DFT results

MgNi6Zn6 in Immm by r²SCAN => interband part of Im ε(ω) at a photon energy of 0.5 eV 46, interband part of Im ε(ω) at a photon energy of 0.75 eV 44, interband part of Im ε(ω) at a photon energy of 1 eV 51, interband part of Im ε(ω) at a photon energy of 1.25 eV 41, interband part of Im ε(ω) at a photon energy of 1.5 eV 27, interband part of Im ε(ω) at a photon energy of 2 eV 13